Computed values

Si3Ge (P-4m2) with Zn on 6.25% of the Ge sites (7.5×10²⁰ cm⁻³), ordered alloy, periodic array of neutral dopants, at the undoped r2SCAN lattice, no spin-orbit coupling by LAK on r2SCAN geometries (remark: not checked against measurements; the band is ill-defined at some k-points) => unfolded spectral weight at the Fermi wave vector k$_{F}$ 67 %, Zn contribution to the band at the Fermi level 10 %, replaced-atom character of the undoped band at the Fermi surface 2.1 %
Pmc21 MgZnO$_{2}$ doped with 2.6×10^21 cm^-3 In on Mg sites (12.5% substitution), ordered alloy, periodic array of neutral dopants, at the undoped r2SCAN lattice, no spin-orbit coupling by HSE06 on r2SCAN geometries (remark: not checked against measurements) => unfolded spectral weight at the Fermi wave vector k$_{F}$ 69 %, In contribution to the band at the Fermi level 24 %, replaced-atom character of the undoped band at the Fermi surface 1.1 %